DFT results

| Formula | Symmetry | Functional | Re(ε) at 633 nm | Imaginary part of the dielectric function at 633 nm |
|---|---|---|---|---|
| orthorhombic Sr₂SnN | Cmcm | r²SCAN+rVV10 | 5.9 | 8.3 |
| ScZrNiSi2 | C2/m | r2SCAN | 6.3 | 19 |